{"compound": "orthorhombic tungsten titanium silicide WTi3Si4", "space_group": "Pmm2, No. 25", "method": "DFT-PBE", "lattice constant a [Å]": 2.992, "lattice constant b [Å]": 8.170, "lattice constant c [Å]": 4.881}
{"compound": "trigonal Co-Ni-Cu compound CoNiCu", "space_group": "P3m1, No. 156", "method": "DFT-PBEsol", "lattice constant a [Å]": 2.462, "lattice constant c [Å]": 6.100, "density [g/cm³]": 9.394, "mean distance to the nearest neighbour [Å]": 2.434, "shortest distance between two atoms [Å]": 2.419}
{"compound": "K2NaCl3", "space_group": "P-3m1", "method": "DFT-PBEsol", "lattice constant a [Å]": 4.235, "lattice constant c [Å]": 10.48}
{"compound": "tetragonal hafnium oxide HfO2", "space_group": "P4_2/nmc, No. 137", "experiment": "HfO2 (phase not stated): density = 10.108 g/cm³ (X-ray diffraction)", "method": "DFT (LDA)", "lattice constant a [Å]": 3.527, "lattice constant c [Å]": 5.075, "density [g/cm³]": 11.07, "mean distance to the nearest neighbour [Å]": 2.051, "shortest distance between two atoms [Å]": 2.051}
{"compound": "rhombohedral ordered InTe0.125S0.125Se0.75", "space_group": "R3m, No. 160", "method": "r2SCAN+D3(BJ)", "lattice constant a [Å]": 8.079, "lattice constant c [Å]": 25.57}
{"compound": "Ruddlesden–Popper Sr3V2O7", "space_group": "I4/mmm, No. 139", "system": "N_O defect (site 3 of 3), 7.14% N doping", "method": "DFT-PBEsol", "lattice constant a [Å]": 3.796, "lattice constant c [Å]": 20.23, "mean distance from the doped site to its 2 nearest neighbours [Å]": 1.842, "change in volume per atom [%]": 0.221}
{"compound": "trigonal Ir-Pt-Al compound IrPt3Al6", "space_group": "P3m1, No. 156", "method": "DFT-PBEsol", "lattice constant a [Å]": 4.183, "lattice constant c [Å]": 10.40}
{"compound": "trigonal ordered InSb0.75As0.25", "space_group": "P3m1, No. 156", "system": "Sn_In defect (site 4 of 4), on 1 of 16 sublattice sites", "method": "DFT-PBEsol", "lattice constant a [Å]": 4.556, "lattice constant c [Å]": 14.79, "mean distance from the doped site to its 4 nearest neighbours [Å]": 2.802, "change in volume per atom [%]": 0.690}
{"compound": "monoclinic molybdenum aluminum boride MoAlB", "space_group": "C2/c, No. 15", "system": "Pb_Al defect, on 1 of 10 sublattice sites", "method": "DFT-PBEsol", "lattice constant a [Å]": 3.209, "lattice constant b [Å]": 14.13, "lattice constant c [Å]": 3.118, "mean distance from the doped site to its nearest neighbour [Å]": 2.545, "change in volume per atom [%]": 2.610}
{"compound": "ordered HfSe0.5S0.5Te", "system": "free-standing 2D crystal", "method": "DFT-PBE", "lattice constant a [Å]": 3.829, "mean distance to the nearest neighbour [Å]": 2.688, "height between the outermost atoms [Å]": 3.398, "mean distance from Se to its 3 nearest neighbours [Å]": 2.684, "mean distance from S to its 3 nearest neighbours [Å]": 2.544}
{"compound": "Ge3N4", "system": "(0001) film, about 8 Å thick", "method": "DFT-PBE", "lattice constant a [Å]": 8.122, "mean distance to the nearest neighbour [Å]": 1.811, "height between the outermost atoms [Å]": 6.896}
{"compound": "monoclinic ordered Sc0.75Al0.25N", "space_group": "C2/m, No. 12", "method": "DFT-PBEsol", "lattice constant a [Å]": 10.25, "lattice constant b [Å]": 3.096, "lattice constant c [Å]": 5.381, "density [g/cm³]": 4.297, "mean distance to the nearest neighbour [Å]": 2.158, "β of the conventional cell [°]": 99.55}
{"compound": "RuNi", "system": "(110) film, about 9 Å thick ({100} on the underlying cubic axes)", "method": "DFT-PBE", "lattice constant a [Å]": 3.669, "lattice constant b [Å]": 3.680, "mean distance to the nearest neighbour [Å]": 2.529, "height between the outermost atoms [Å]": 7.199}
{"compound": "rhombohedral AgCrSSe", "space_group": "R3m, No. 160", "system": "P_Se defect, on 1 of 7 sublattice sites", "method": "DFT-PBE", "lattice constant a [Å]": 3.629, "lattice constant c [Å]": 20.67, "mean distance from the doped site to its 6 nearest neighbours [Å]": 2.494, "change in volume per atom [%]": -1.499}
{"compound": "tetragonal Ti-Ru-Al compound Ti2Ru3Al3", "space_group": "P-4m2, No. 115", "method": "DFT-PBE", "lattice constant a [Å]": 3.791, "lattice constant c [Å]": 8.145}
{"compound": "monoclinic Ge2SiN4", "space_group": "P2_1/m, No. 11", "method": "DFT-PBEsol", "lattice constant a [Å]": 7.913, "lattice constant b [Å]": 3.035, "lattice constant c [Å]": 7.944, "density [g/cm³]": 4.588, "mean distance to the nearest neighbour [Å]": 1.784, "β of the conventional cell [°]": 119.5}